Crystal	Space group	Theory	Atomic volume [Å3/atom]
hexagonal NbTiSiC	P6₃mc	DFT (PBEsol)	13